Calculated properties

Compound & Space group & Case & Theory & Remark & Result \\
\hline
isolated Pt adatom on Ag(111) under 3% biaxial compressive strain & - & - & transition-state theory on PBEsol with r2SCAN+rVV10's prefactor & not checked against measurements; only a scale, as the barrier is under 3 kT & k_hop per path along the easiest direction (T = 25 °C) 2.9e+11 s⁻¹; k_hop per path along the easiest direction (T = 100 °C) 4e+11 s⁻¹; k_hop per path along the easiest direction (T = 250 °C) 5.7e+11 s⁻¹; k_hop per path along the easiest direction (T = 400 °C) 6.9e+11 s⁻¹ \\
zinc on the hafnium site near the interface of a-HfO2 on a-InGa3Zn2O8 & - & 0.1 Å into the amorphous InGa3Zn2O8 from interface 1, at a site bonded to 6 O & r²SCAN & one site in one model; shallow levels aren't counted; includes a wider rearrangement of the stack; its depth differs with its charge & stable charge state at the a-InGa3Zn2O8 VBM 0.00 e; charge state of lowest formation energy at the conduction band minimum of amorphous InGa3Zn2O8 -2 e \\
P3̅m1 HfS2 with V at 6.2×10²⁰ cm⁻³ on 4.17% of Hf sites & - & bulk layered crystal, periodic array of neutral dopants, at the undoped r2SCAN+rVV10 lattice, no spin-orbit coupling & r2SCAN on r2SCAN+rVV10 geometries & not checked against measurements & supercell magnetic moment per dopant atom 1 μ_B; local magnetic moment of V 1.18 μ_B; spin magnetic moment on the atoms coordinating V -0.14 μ_B \\
amorphous GaZnO_x (Ga/Zn = 1/2) & - & O atom (bonded to 3 Zn; 3.40 Å from the defect) at an O vacancy (charge +2; the missing O was bonded to 2 Ga and 1 Zn; nearest metals Zn at 2.8 Å, Ga at 2.9 Å, Ga at 3.0 Å, Zn at 3.0 Å and Ga at 3.3 Å) & r²SCAN & such values missed their lab check; a learned potential made the glass; includes a lasting rearrangement of the glass & ¹⁷O C_Q 4.07 MHz; η_Q 0.17 \\
bare AlN(10-10) & - & band of the symmetric C-H stretch of CH3 bonded to N (6 modes per cell) at the reacting site after the step Hf(NMe2)4 → Hf(NMe2)3* + NMe2*, 0.9 nm² cell & HSE06-D3(BJ) & the product may have lower forms & mean length of the bonds involved in the stretch 1.099 Å \\
hexagonal Ru & P6_3/mmc, No. 194 & free-standing (11-20) slab, 0.68 nm thick,, 5 atomic layers, with 5 N atoms/nm² adsorbed in an ordered layer on the top face, 300 K, current along [0001] & RPBE on rescaled r2SCAN geometries & not checked against measurements; functionals differ widely on its moments & ballistic-limit G/W (chemical potential shift Δμ = -0.2 eV) 9.10 G₀/nm; ballistic-limit G/W (chemical potential shift Δμ = -0.1 eV) 8.75 G₀/nm; ballistic-limit G/W (chemical potential shift Δμ = +0.1 eV) 8.62 G₀/nm; ballistic-limit G/W (chemical potential shift Δμ = +0.2 eV) 8.14 G₀/nm \\
fluorinated (-111) facet of m-HfO2 (θ_F = 18.3 nm⁻²) & - & F atom (bonded to Si, and to Hf of the surface) of intact adsorbed SiF4, coverage 0.76 per nm² & PBEsol ΔSCF on r2SCAN+rVV10 geometries & its lab check passed, but had no case like this; the surface is metastable, as it has a lower form & binding energy E_b of the fluorine 1s level with respect to the vacuum level of the surface without adsorbates (calibrated to one measured line) 694.18 eV \\
amorphous InGaO_x (In/Ga = 1/5) & - & O atom (bonded to 3 Ga; 2.59 Å from the defect) at interstitial H (charge -1; as H on metal; nearest metals Ga at 1.9 Å, In at 1.9 Å, Ga at 3.0 Å, Ga at 3.2 Å and Ga at 3.5 Å) & HSE06 on r2SCAN geometries & such values missed their lab check; a learned potential made the glass; usually not the lowest form at this charge & ¹⁷O C_Q 5.75 MHz \\
bare α-quartz SiO2(0001) with a siloxane-bridged termination & - & band of the symmetric N-C stretch of CH3 bonded to N (mixed with the rock of CH3 bonded to N; Si-N stretch of N bonded to two C and Si; one mode per cell) at the reacting site after the step SiMe3(NMe2) → SiMe3* + NMe2*, 1.4 nm² cell & GGA-PBEsol & the product may have lower forms & mean length of the bonds involved in the stretch 1.451 Å \\
bilayer of MoSiGeN4 (N-Ge-N-Mo-N-Si-N from the bottom) on MoSi2N4 in AbBcBbA CbBaBbC stacking & - & sites lettered from the bottom, anions in capitals, strained to a common lattice & rev-vdW-DF2 & not checked against measurements & E − E(AbBcBbA BaAcAaB) 34.41 meV per unit cell; interlayer distance between facing atomic planes 3.054 Å; potential step ΔV (upper minus lower vacuum) 552.3 mV; interlayer shear mode frequency in the rigid-layer approximation 9.7 cm-1; out-of-plane rigid-layer mode frequency 28.6 cm-1 \\
ZB GaAs & - & titanium interstitial, charge +1, spin 3/2, about Td symmetry, nucleus: Ti with 4 Ga at 2.63 Å and 6 As at 2.85 Å, part of the defect and with the most spin & HSE & transition-metal guests' couplings missed their lab check; the orbital term is left out, and may be large & A_dip(⁴⁷Ti) (A∥ = A_iso + 2A_dip) 0.00 MHz \\
H interstitial near the amorphous HfO2/amorphous SiO2 interface & - & 4.0 Å into the amorphous HfO2 from interface 1, bonded to 1 O at charge +2, bonded to 3 Hf at charge -1 & r²SCAN & one site in one model; the H stays a proton, with its electrons on the stack's own atoms; not converged with the cell's size; the same calculation in HSE06 missed its lab check & spacing of the (q/q−1) and (q+1/q) charge transition levels, U_eff = ε(q/q−1) − ε(q+1/q), at q = +1 5.30 eV \\
LaLuO3 perovskite & - & (111) film at -2% biaxial strain, space group P21/c & r2SCAN+rVV10 & not checked against measurements & ΔE_strain relative to the unstrained structure 39.6 meV per formula unit; mean of the two in-plane principal stresses (tension taken as positive) -4.8 GPa \\
amorphous In-Ga-Zn oxide (In:Ga:Zn = 2:3:1) & - & O atom (bonded to 3 In and 1 Ga; to 2 In and 1 Ga without the defect; 3.76 Å from the defect) at interstitial H (charge -1; as a hydroxyl; nearest metals Ga at 2.3 Å, Zn at 2.5 Å, In at 2.6 Å, Ga at 3.1 Å and In at 3.1 Å) & r²SCAN & not checked against measurements; a learned potential made the glass; metals trap two of the electrons, and in HSE06 such forms are almost never as stable as charge +1; includes a lasting rearrangement of the glass; without the cell's charged background, about 0.2 eV higher per unit of positive charge; with the core hole its sign may differ & ΔE_B(O 1s, initial state) with respect to the pristine-film O average 0.15 eV; change in the atom's initial-state O 1s binding energy on introducing the defect 0.58 eV \\
one Cs atom on suspended single-layer 1H-WSe2 with two adjacent Se2 double vacancies, each an empty column & - & - & HSE06+rVV10 on r2SCAN+rVV10 geometries & not checked against measurements & penetration barrier through the sheet from the landing site 2.88 eV \\
free-standing (-111) slab of monoclinic (P21/c) Hf0.5Zr0.5O2 with 5 cation layers & - & Hf and Zr in alternate planes, with 5 H2O taken up on each face per 44 Å² cell & r2SCAN+rVV10 & not checked against measurements & magnitude of the surface shear stress along the 6.73 Å cell edge 0.25 N/m \\
reaction Al(iPr-amd)I* → AlI* + iPr-amd* on Al-terminated NiAl(100) & - & iPr-amd: N,N'-diisopropylacetamidinate & r2SCAN+rVV10//rev-vdW-DF2 & this method puts whole depositions too far uphill & reaction energy E_rxn, non-interacting separate adsorbates -0.37 eV \\
the aqueous cleavage of the Si-N bond of Si(OSiH3)3-NHSiH3 (a cluster model of silicon oxynitride) by OH⁻ with N(CH3)4⁺ & - & 3 further explicit waters, etchant at 1 mol/L, its parts already together, associative path & PBE0-D3(BJ)/SMD//B3LYP-D4 & this method missed its lab check; ωB97M-V's Si-N barriers are far below those from measured etch rates & Gibbs free energy barrier at 25 °C (largest rise from the reactants or any preceding minimum) 44.7 kJ/mol; per-bond log10 TST rate (rate in s⁻¹) for 1 M preassociated etchant at T = 25 °C 5.0 \\
reconstructed β-Si3N4(0001) surface, free of adsorbates & - & one impact of a neutral 25 eV Ar atom, incident along the normal, aimed at a point 0.1 Å from the middle of the widest gap between the top atoms, on a line that passes 0.24 Å from N 1.7 Å below the top and 1.54 Å from Si 1.9 Å below the top, slab at 0 K & r2SCAN molecular dynamics & one trajectory, not a mean & final KE of the retained atoms (t = 272 fs) 3.03 eV; net potential energy gained by the end of the 272 fs simulation 4.31 eV; energy lost to the surrounding solid (modeled as damping) by the end of the simulation at 272 fs 14.11 eV \\
reaction AlCpCl* → AlCl* + (Cp)* on Al-terminated Ni2Al3(10-11) & - & - & optB88-vdW//rev-vdW-DF2 & the same calculation in rev-vdW-DF2 missed its lab check; the saddle has no imaginary mode on a rigid slab & reaction barrier measured from the adsorbed reactant 0.52 eV \\
Hf_Si near the HfO2/Si(001) interface & - & 0.4 Å into the amorphous HfO2 from interface 2, the lower (001) face of Si against HfO2, at a site bonded to 2 O + 2 Si, Fermi level at the VBM of Si, against hcp Hf and Si & HSE & one site in one model; includes a wider rearrangement of the stack; a hybrid's energy for a metal is a doubtful reference; not checked against measurements & formation energy (q = +1) -0.77 eV; formation energy (q = 0) -0.37 eV; formation energy (q = -1) 1.33 eV \\
amorphous SiO2 on monolayer MoS2 & - & S atom (bonded to 3 Mo at 2.35 to 2.36 Å; 1.0 Å from the defect's centre; 1.8 Å into the monolayer MoS2 from the interface) at an S vacancy (charge +1; spin moment 1 μB; 1.5 Å into the monolayer MoS2 from the interface) in a stack & HSE06 on HSE06+D3(BJ) geometries & one small model of the interface; includes a wider rearrangement of the stack; atoms move off their sites & q_IAO(S) in the ground state -0.17 e \\
reaction Si3H8* → SiH3SiH2* + SiH3* on Si-terminated IrSi(011) (axes b < a < c) precovered with 4.4 PF3 per nm² & - & 1.57 nm² cell & optB88-vdW//rev-vdW-DF2 & not checked against measurements; the surface itself rearranges; a bond is so stretched that an adsorbate may be little more than its pieces; an adsorbed state may be short-lived & reaction energy E_rxn, non-interacting separate adsorbates -0.40 eV \\
rhombohedral YOF & R-3m & interstitial Au, in the growth that favours it most, with chemical potentials relative to the elements of 0 eV for Au & r2SCAN with HSE06 band edges & a lower state may be missing; not checked against measurements & E_form at the VBM (q = +2) 1.11 eV; E_form at the VBM (q = +1) 2.12 eV; E_form at the VBM (q = 0) 6.70 eV; defect formation enthalpy with the Fermi energy at midgap 5.44 eV \\
RuO4 on Si-precovered (14.4 Si/nm²) Ru/Si-terminated CsCl-type RuSi(110) & - & 0.97 nm² cell & RPBE//rev-vdW-DF2 & the same calculation in rev-vdW-DF2 missed its lab check on clean surfaces; the surface itself rearranges; the layer rearranges into a higher form than its reference, and a lower one may exist; it may split as it lands & adsorption energy ΔE_ads (exothermic negative) -6.28 eV; E_ads − E_ads(clean surface), positive if weaker -3.13 eV \\
Si-terminated NbSi2(10-12) with subsurface interstitial S & - & 1.0 S atoms/nm², most stable site 2.15 to 4.3 Å deep & r2SCAN+rVV10 on rescaled rev-vdW-DF2 geometries & the same calculation in rev-vdW-DF2 missed its lab check on pure metals; metastable, as a structure with a displaced host atom lies over 1 eV lower & absorption energy E_abs (S from gaseous H2S minus H2, negative values exothermic) 3.88 eV; ΔE vs. S(ads) 6.07 eV \\
a-CaMgSi2O6 & - & reaction Ca-O + NH3 → Ca-NH2 + H-O of one molecule with one Ca-O bond, lowest found in a search over such bonds & rev-vdW-DF2 on r2SCAN+rVV10 geometries & the same calculation in r2SCAN+rVV10 missed its lab check on reaction energies; a learned potential made the glass; the search is unsure in glasses with a metal; the attacked bond doesn't fully break & Δ_rE relative to the infinitely separated molecule and glass, negative if exoergic 0.64 eV \\
α-Ge & - & substitutional vanadium dopant, at the measured lattice, charge -1, spin 1, about Td symmetry, nucleus: Ge with 4 Ge at 2.44 to 2.45 Å, 6.19 Å from the atom with the most spin, mean of 12 alike & DD-PBE0 on HSE06 geometries & - & net unpaired spin inside the atomic Voronoi polyhedron -0.003 electrons \\
reaction AlH3(N(CH3)3)* → AlH3* + N(CH3)3* on Ir(111) precovered with 3.1 acac per nm² & - & 1.61 nm² cell, acac: acetylacetonate & harmonic transition-state theory on optB88-vdW//rev-vdW-DF2 & the same calculation in rev-vdW-DF2 missed its lab check on clean surfaces' barriers; a bond is so stretched that an adsorbate may be little more than its pieces; the layer rearranges into a higher form than its reference, and a lower one may exist; an adsorbed state may be short-lived; it may split as it lands; the layer has a lower arrangement that the search missed; the barrier may be far too high, as the path may not begin at the reactant's lowest pose; the search may have missed a lower arrangement of the layer; only an estimate, as no saddle converged; may be too fast, as any rise to the separated fragments isn't counted & log10 of the forward rate constant in s⁻¹ at 200 °C -1.0; log10 of the forward rate constant in s⁻¹ at 300 °C 1.8; log10 of the forward rate constant in s⁻¹ at 400 °C 3.7 \\
bare CoSi2(111), ending in a Si-Co-Si trilayer & - & Hf atom (in HfI3; bonded to 3 I, and to 4 Si and 3 Co of the surface) of reacted HfI4 (split into HfI3 (on Co and Si) and I (on Co and Si)), coverage 0.91 per nm² & RPBE ΔSCF on r2SCAN+rVV10 geometries & its lab check passed, but had no case like this; its calibration, in a metal, may not carry over; other products may be lower; less sure for a transition metal in a compound & Hf 4f7/2 BE (vs. E_F, one-point calibration to experiment) 15.32 eV \\
amorphous InZnO_x (In/Zn = 2/1) & - & O atom (bonded to 4 In; 2.72 Å from the defect) at interstitial H (charge -1; as H on metal; nearest metals In at 1.9 Å, In at 2.0 Å, In at 2.2 Å, In at 3.0 Å and Zn at 3.3 Å) & HSE06 on r2SCAN geometries & such values missed their lab check; a learned potential made the glass; usually not the lowest form at this charge; includes a lasting rearrangement of the glass & ¹⁷O C_Q -1.65 MHz \\
the reaction Ni(EtCp)2(g) → Ni(s) + 2 cyclo[C(CHCH3)CHCHCHCH](g) + H2(g) & - & - & rev-vdW-DF2 & this method missed its lab check, putting depositions too far uphill & reaction energy without zero-point or thermal corrections 1.43 eV; thermodynamic driving force as ΔG of reaction at 200 °C, each gas at 1 bar -0.26 eV; thermodynamic driving force as ΔG of reaction at 300 °C, each gas at 1 bar -0.55 eV; thermodynamic driving force as ΔG of reaction at 400 °C, each gas at 1 bar -0.84 eV \\